First-principles data

Q: What does HSE give for N on O's site next to interstitial Cu in α-quartz SiO2 in P3221 (charge +1, spin 1/2, about C1 symmetry, nucleus: O with 2 Si at 1.64 to 1.67 Å and 1 Cu at 2.20 Å, 2.2 Å from the atom with the most spin) (remark: the sign means little, as η is near 1)?
A: The ¹⁷O quadrupolar coupling constant C$_{Q}$ is -4.76 MHz and the EFG asymmetry parameter η is 1.

Q: What does r²SCAN on HSE06 geometries give for an Al-for-Hf substitution next to a N-for-O substitution in monoclinic HfO$_{2}$ in No. 14 (charge +1, spin 1/2, on the O site with 3 Hf at a mean 2.08 Å, about C1 symmetry, nucleus: O with 1 N at 1.37 Å and 2 Hf at 2.06 to 2.18 Å, 1.37 Å from the atom with the most spin) (remark: this charge is never the stable one)?
A: The ¹⁷O quadrupolar coupling constant C$_{Q}$ is -10.8 MHz and the Voronoi spin population of the atom is 0.164 electrons.